Calculated properties

| compound | symmetry | functional | effective mass of electrons [m_0] |
|---|---|---|---|
| tetragonal double perovskite WCdSr2O6 | - | r²SCAN | 3.30 |
| TiAg2RbF8 | P-1, triclinic | r²SCAN | 5.60 |
| C12H30N8O6Pt | P-1, triclinic | r2SCAN+rVV10 | 2.20 |
| CdLi2GeO4 | Pmn2_1, orthorhombic | r²SCAN | 0.37 |
| TlSrFe2Br8 | P1 | r2SCAN+U+rVV10 | 46.00 |
| Na3YP2O8 | C2/m, monoclinic | r²SCAN | 0.52 |
| C6H15Cl3N3P3 | P-1, triclinic | r2SCAN+rVV10 | 0.85 |
| C6H12ClNO2 | P2_1, monoclinic | r2SCAN+rVV10 | 11.00 |
| Nb2Cu3O8 | P-1, triclinic | r²SCAN | 3.00 |
| C4H12N6NiS2 | P2_1/c, monoclinic | r2SCAN+rVV10 | 3.40 |
| C11H12O3 | C2 | r2SCAN+rVV10 | 7.90 |
| C4H3Cl2NS | P2_1/c, monoclinic | r2SCAN+rVV10 | 2.10 |